First-principles data

## BiTeI (space group P3m1), sheet, 3 layers
revPBE+D3(BJ) results
remark: doubtful
EA: 3.61 eV

## BiScInSbTe<sub>6</sub>, 2D sheet
hybrid DFT (HSE06) results
remark: doubtful
EA: 4.79 eV

## beta-germanium(IV) nitride (0001) (space group P6<sub>3</sub>/m, no. 176), 7.8 Å thick layer
PBEsol+D3(BJ) results
EA: 5.15 eV

## 3C-gallium(III) phosphide (110), 15.4 Å thick layer
PBE+D3 results
EA: 4.20 eV
measured: electron affinity = 3.45 eV (single crystal, (110) face, cleaved surface, approximate preliminary value, photoemission)

## tetragonal NaAg<sub>2</sub>SbS<sub>4</sub> (100) (space group I-42m, no. 121), 15.2 Å thick layer
DFT-LDA results
EA: 4.76 eV

## Sr2ZnWO6 (space group P21/c), (010) surface, 11.2 Å film
DFT (PBE) results
EA: 3.80 eV

## BN (space group P-6m2), sheet, 3 layers
DFT (PBE) results
EA: 1.36 eV
measured: BN (cubic, F-43m): electron affinity = -0.3 eV

## orthorhombic Ta<sub>2</sub>O<sub>5</sub> (tantala) (space group Pmmn, no. 59), (010) slab, 13.0 Å thick layer
DFT (PBEsol) results
EA: 4.72 eV
measured: Ta2O5 (phase not stated): electron affinity = 3.3 eV

## monoclinic ordered Sn<sub>0.5</sub>Ge<sub>0.5</sub>Se<sub>2</sub> (space group P2/m, no. 10), 2D sheet, 3 monolayers
PBE+D3(BJ) results
EA: 5.44 eV

## Bi2S3 (space group R-3m), sheet, 2 layers
PBE+D3 results
EA: 5.64 eV

## monoclinic platinum palladium selenide (PtPdSe<sub>4</sub>) (space group P2<sub>1</sub>/c, no. 14), (010) slab, 8.9 Å thick layer
DFT (PBEsol) results
EA: 4.48 eV

## gallium aluminum phosphide (Ga<sub>2</sub>AlP<sub>3</sub>), film, in (010) orientation,, parent-cubic {110} orientation, thickness of about 12 Å, with replacement of the outermost phosphorus by arsenic
DFT (r2SCAN) results
EA: 4.19 eV